DFT results

At the RPBE + Boltzmann transport level, beta′-AgZn (Pm-3m) (remark: the same calculation in r2SCAN missed its lab check) shows a resistivity due to electron-phonon scattering at 295 K of 7.18 micro-ohm cm, a resistivity due to electron-phonon scattering at 373 K of 9.13 micro-ohm cm and a resistivity due to electron-phonon scattering at 673 K of 16.5 micro-ohm cm.
At the scalar-relativistic LDA level, a single gas-phase pair of neutral Sn and Bi atoms (lowest-lying state found, central collision (b = 0), energy in the centre-of-mass frame) (remark: not checked against measurements; lacks spin-orbit coupling, which matters here) shows an apsis of the collision at 1 eV of 2.022 Å, an apsis of the collision at 3 eV of 1.943 Å, an apsis of the collision at 10 eV of 1.779 Å, an apsis of the collision at 30 eV of 1.560 Å and an apsis of the collision at 100 eV of 1.287 Å.
According to HSE06 on r²SCAN geometries, an O atom (bonded to 1 In, 1 Ga and 1 Zn; 2.63 Å from the defect) at interstitial H (charge -1; as H on metal; nearest metals Ga at 1.6 Å, Zn at 1.8 Å, Zn at 2.9 Å, Ga at 3.1 Å and Zn at 3.5 Å) in amorphous InGaZnO4 (remark: such values missed their lab check; a learned potential made the glass; usually not the lowest form at this charge; includes a lasting rearrangement of the glass) has a ¹⁷O quadrupole coupling constant (C_Q) of 4.53 MHz.
At the RPBE on rescaled rev-vdW-DF2 geometries level, one As atom filling a single Al vacancy in the top atomic layer of the Al-terminated (110) facet of Al3Ti (remark: the same calculation in rev-vdW-DF2 missed its lab check on pure metals) shows an E_form(As_Al) with respect to AsH3(g) − 3/2 H2(g) and solid Al of -1.27 eV and a segregation energy E_seg with respect to the same type of site at a depth of 5.4 Å (negative if this site is favoured) of -0.81 eV.
At the ωB97M-V//ωB97X-D3(BJ) level, the H-loss channel forming TaF3⁻ in DEA to gaseous TaHF3 (remark: not checked against measurements) shows a reaction threshold energy from thermochemistry at 0 K of 1.87 eV.
According to r²SCAN + Boltzmann transport with a constant mean free path, intermetallic La3Pt4Zn4 (#71) (r2SCAN-optimized geometry with lattice parameters a < b < c) (remark: not checked against measurements) has a Δρ_⊥/ρ_0 (orbital, averaged over three axes, Bλ = 100 T·nm) of 3.0 %, a Δρ_⊥/ρ_0 (orbital, averaged over three axes, Bλ = 1000 T·nm) of 62 %, an ordinary (orbital) longitudinal magnetoresistance averaged over three axes at a field–mean-free-path product of 100 T nm of 1.6 % and an ordinary (orbital) longitudinal magnetoresistance averaged over three axes at a field–mean-free-path product of 1000 T nm of 23 %.
According to HSE06 on r²SCAN geometries, an In atom (with a share of the trapped electrons; neighbours O at 2.11, 2.23, 2.27 and 2.32 Å; nearest metal Zn at 2.53 Å; 2.53 Å from the defect) at interstitial H (charge -1; as a hydroxyl; nearest metals Zn at 2.3 Å, In at 2.5 Å, In at 2.6 Å, In at 2.6 Å and In at 2.8 Å) in amorphous 4:1:1 indium-gallium-zinc oxide (remark: such values missed their lab check, which had only other elements; a learned potential made the glass; it may ionize in a larger cell; metals trap two of the electrons, and in HSE06 such forms are almost never as stable as charge +1) has a C_Q(¹¹⁵In) of -346 MHz and a quadrupolar asymmetry parameter η_Q of 0.18.
At the harmonic transition-state theory on optB88-vdW//rev-vdW-DF2 level, the reaction Ni(CH3CH(CH3)NC(CH2)NCH(CH3)CH3)(iPr-amd)* → Ni(iPr-amd)* + CH3CH(CH3)NC(CH2)NCH(CH3)CH3* on Ni/Si-terminated NiSi(111) (iPr-amd: N,N'-diisopropylacetamidinate) (remark: the same calculation in rev-vdW-DF2 missed its lab check on barriers; the barrier may be far too high, as the path may not begin at the reactant's lowest pose) shows a decadic logarithm of the forward rate coefficient in s⁻¹ at 200 °C of 7.5, a decadic logarithm of the forward rate coefficient in s⁻¹ at 300 °C of 8.6, a decadic logarithm of the forward rate coefficient in s⁻¹ at 400 °C of 9.4 and a log10 k_b (s⁻¹ per site, unit coverages) at 300 °C of -4.2.
At the r²SCAN-D4//ωB97X-D3(BJ) level, dissociative electron ionisation of an isolated ICN molecule into CI⁺, atomic nitrogen and 2 outgoing electrons (parent molecule: cyanogen iodide) shows a reaction threshold energy from thermochemistry at 0 K of 16.74 eV.
At the PBEsol on HSE06 geometries level, a Ge dopant on an Al site in aluminum nitride (AlN) (charge 0, spin 1/2, about Cs symmetry, nucleus: Al with 4 N at 1.86 to 1.90 Å, 3.17 Å from the atom with the most spin, mean of 2 alike) (remark: this charge is never the stable one) shows an e²qQ/h of ²⁷Al of 1.95 MHz and a spin density integrated over the atom's Voronoi cell of 0.010 electrons.
According to scalar-relativistic MP2, a single gas-phase pair of neutral Ti and Sr atoms (lowest electronic state found, relative to the separated-atom limit) (remark: not checked against measurements) has a potential energy of interaction with the atoms 0.4 Å apart of 2771.6 eV, a potential energy of interaction with the atoms 0.45 Å apart of 1964.4 eV, a potential energy of interaction with the atoms 0.5 Å apart of 1441.2 eV, a potential energy of interaction with the atoms 0.6 Å apart of 837.0 eV, a potential energy of interaction with the atoms 0.7 Å apart of 511.4 eV and a potential energy of interaction with the atoms 0.8 Å apart of 318.7 eV.
According to rev-vdW-DF2, the elementary step SiCl2CH3* + * → CH3* + SiCl2* on Si-terminated Mo3Si(110) has a C–Si distance in the transition state, breaking bond of 2.29 Å, an imaginary frequency of the transition state (magnitude, rigid slab) of 253 1/cm, a q_ads(TS), net Bader charge of -0.57 e and a zero-point vibrational energy correction to the forward reaction barrier of -0.04 eV.
According to PBEsol ΔSCF on HSE06 geometries, an Al atom (bonded to 5 O at 1.86 to 1.96 Å; 4.5 Å into the amorphous Al2O3 from the interface) in a stack of Al2O3 on InP(001) (In-term.) (remark: atoms' shifts narrowly missed their lab check; one small model of the interface; the frozen core made Al's shifts 12% off in test molecules) has a core-level shift (CLS) of Al 2p from its mean binding energy at interior sites of the amorphous Al2O3 of 0.35 eV, an Al 2p binding energy shift without final-state screening, measured from the average line inside the amorphous Al2O3 of 0.36 eV and a ΔBE(Al 2p) from final-state screening (vs. a-Al2O3 interior average) of -0.01 eV.
At the rev-vdW-DF2 level, the reaction H2O* + O* → 2 OH* on Si-terminated tetragonal MoSi2(112) precovered with 14.5 O per nm² (periodic surface cell of 1.24 square nanometres) (remark: this method missed its lab check on clean surfaces' barriers; the surface itself rearranges; the layer rearranges into a lower form than its reference; the layer has a lower arrangement that the search missed; may include a further rebuilding of the surface) shows an activation energy of the reverse reaction from the separately adsorbed products of 0.15 eV.
At the PBEsol on r²SCAN+rVV10 geometries level, an unsupported 2-cation-layer (001) slab cleaved from ferroelectric o-Hf0.5Zr0.5O2 (Pca21) (P ∥ c, alternating Hf/Zr planes, 1 × (OH⁻ on the P+ face, H⁺ on the P− face) adsorbed per 26 Å²) (remark: not checked against measurements; it may have no barrier to the lower form; only metastable) shows a surface energy (mean of both faces, relative to the crystal and free H2O at 0 K) of 1.08 J/m^2 and a relative energy ΔE taking the bulk m-phase (P21/c) and isolated H2O at 0 K as zero of 948.6 meV per cation.
According to HSE06, polar orthorhombic (Pca21) ZrO2 with Y on 12.5% of the cation sites and compensating vacancies on 3.12% of the O sites, with the dopants filling adjacent cation planes in turn, normal to the polar phase's b axis (zero stress, Zr28Y4O62 supercell, single domain, axis 1 ∥ long axis, axis 3 ∥ P (fluorite reference)) (remark: not checked against measurements; the polar phase is strongly distorted) has a piezoelectric modulus d31 of -1.3 pm/V, a piezoelectric modulus d32 of -2.2 pm/V, a piezoelectric modulus d15 of -0.3 pm/V and a piezoelectric modulus d24 of 11.0 pm/V.
At the PBEsol ΔSCF on r²SCAN+rVV10 geometries level, a Cl atom (bonded to Si) of intact adsorbed SiH2Cl2 on bare Mo(110) (coverage 0.89 per nm²) (remark: not checked against measurements; at best metastable, as a reacted form is lower) shows a Cl 2p3/2 binding energy plus the adsorbate-free surface's work function minus the 2p3/2 binding energy of Cl bonded to Si in gaseous SiH2Cl2 of -2.61 eV.
According to r²SCAN+rVV10, (1,3-cyclohexadiene)(p-cymene)ruthenium adsorbed on a full inhibitor layer of (dimethylamino)trimethylsilane (bound by SiMe3(NMe2) + H* → SiC3H9* + C2H7N; 0.7 per nm²) on methylated amorphous SiO2 with 2.8 Si-CH3/nm² and 1.4 OH/nm² (model of SiOCH) (1.45 nm² periodic slab model) (remark: one patch of a glass that a learned potential made; the slab may have a lower form) has a shortest adsorbate–surface H–Si distance (H of the adsorbate, Si of the surface) of 2.98 Å, a height of the precursor's Ru relative to the undisturbed layer's topmost non-H atom of 0.3 Å and an adsorbate net charge from Bader analysis of 0.01 e.
According to r²SCAN on PBEsol geometries, O interstitial at the 1/3⟨11-20⟩(0001) edge dislocation in ruthenium (Ru) (#194) (b = 1/3⟨11-20⟩, line direction ⟨1-100⟩, slip plane (0001), one defect per 9.3 Å of dislocation line) (remark: this method missed its lab check in other metals) has an E_b to the dislocation, positive if attractive of 2.64 eV.
At the one-shot HSE06 on r²SCAN+rVV10 orbitals and geometries level, an unsupported 2-cation-layer (111) slab cleaved from ferroelectric o-ZrO2 (Pca21) (polar axis: c, in-plane lattice: relaxed, areas: as cut, surfaces: bare, face labels: by as-cut polarization) (remark: not checked against measurements; the film left that phase as it relaxed, and what it became depends on the search; the k-mesh can miss a band edge) shows an IP of the P+ surface of 8.21 eV, an IE of the P⁻ face of 8.56 eV, an electron affinity of the positive polar surface of 2.37 eV, a χ (P⁻ surface) of 2.72 eV and a calculated bandgap (counting any surface states) of 5.84 eV.
According to r2SCAN, an O atom (bonded to 3 In and 1 Ga at 1.97 to 2.33 Å) in amorphous 2:2:1 indium-gallium-zinc oxide (quenched sample no. 6, free of defects) (remark: such values missed their lab check; a learned potential made the glass) has a ¹⁷O quadrupole coupling constant (C_Q) of -2.33 MHz and a quadrupolar asymmetry parameter η_Q of 0.57.
According to ωB97M-V/SMD//B3LYP-D4, hydrolytic cleavage of the germanium–silicon bond of the SiGe model compound Ge(SiH3)3-SiH3 by H2O in an aqueous medium (pure water, 3 explicit water molecules added, direct reaction, no adduct formed) (remark: this method missed its lab check) has a Gibbs free energy of association of the separated reactants into the reactant complex at 25 °C of 23.8 kJ/mol, a Gibbs energy of activation Δ‡G at 25 °C referenced to the separated reactants (Ge–O bond making, Ge–Si bond breaking, hydrogen transfer) of 210.8 kJ/mol and a relative free energy of the product complex (PC) at 25 °C, with the sum of the isolated reactants set to zero of 40.9 kJ/mol.
At the HSE06 level, a vacancy of O in hexagonal La2O3 (P-3m1) (charge -2, spin 1, on the O site with 4 La at a mean 2.39 Å, about C3v symmetry, nucleus: La with 7 O at 2.37 to 2.77 Å, 6.02 Å from the atom with the most spin) (remark: hardly checked against measurements for such a metal; the orbital term is left out, and may be large; the isotropic part lacks core polarization) shows an isotropic part of the ¹³⁹La hyperfine tensor of -60.4 MHz and a lanthanum-139 axial hyperfine parameter b (with A∥ = a + 2b) of -5.64 MHz.
According to optB88-vdW//rev-vdW-DF2, the reaction Ir(acac)2* → Ir(acac)* + acac* on Si-terminated IrSi(011) (axes b < a < c) (acac: acetylacetonate) (remark: this method puts whole depositions too far uphill) has a surface reaction energy ΔE, each adsorbate in its own cell of -0.28 eV.